Ni5Pt4Fe3 (Pmmm) by PW91 -> density of states within about 0.4 eV of the Fermi energy 0.914 states/eV per atom, spin polarization ratio near the Fermi energy -50.20 %, highest spin magnetic moment among all atomic sites 2.956 Bohr magnetons
SnGeSSe3 (P3m1) by PBE+D3(BJ) -> c44 10.21 GPa, isotropic Poisson ratio (VRH) 0.264
VHfSe4, isolated sheet by GGA-PBEsol -> density of states within about 0.2 eV of the Fermi energy 0.460 states/eV per atom, spin polarization ratio near the Fermi energy 71.72 %, highest spin magnetic moment among all atomic sites 1.160 Bohr magnetons
1T-TiSe2 (P-3m1) by PBE+D3(BJ) -> product of resistivity and electron mean free path in the ab plane 25.15 10⁻¹⁶ Ω m², c-axis resistivity–mean free path product 50.65 10⁻¹⁶ Ω m²